First-principles data

1. Hf3NbC4 (space group Pm-3m): DFT (LDA) density of states at the Fermi level 0.216 states/eV per atom